Computed values

SrAlSnH [P3m1], (11-20) surface plane, 4.5 Å thick layer
functional: PET-OMat-S (machine-learned potential)
surface energy γ: 0.68 J m-2